formula, space group, system, functional, remark, result, measured
Mn2GaAl, Pmmm, -, GGA-PBE, without LO-TO splitting, highest phonon wavenumber at q = 0 (without LO–TO splitting) 318 cm⁻¹, -
cadmium tin oxide (CdSnO3), C2/m, "(001) slab, 7.0-Å-thick slab", HSE06@PBE, -, ionization energy 8.81 eV, -
SnBi2Sb2Te7, P-3m1, -, PBE+D3(BJ), -, a-axis length 4.352 Å; c lattice constant 23.59 Å, -
Hf2SnGeO8, Pm, -, GGA-PBE, doubtful: the cell and its end members may not have kept one structure, mixing enthalpy with respect to P21/m HfSnO4 and P21/m HfGeO4 45.16 meV per atom, -
GaAl2Sb3, P3m1, "(11-20) surface, 8.8 Å film", HSE06@PBE, -, ionization energy 5.07 eV, -
body-centered cubic Ta (001), -, 14.8-Å-thick slab, GGA-PBEsol, -, work function 3.90 eV, "work function = 4.15 eV (single crystal, (001) face)"
sudburyite (PdSb), -, "(10-10) slab, 10.6-Å-thick slab", GGA-PBE, -, work function 4.53 eV, -
magnesium zinc oxide (Mg2ZnO3), Immm, "(001) slab, 9.1-Å-thick slab", HSE, -, calculated smallest valence-to-conduction band gap at the same k-point 2.756 eV, -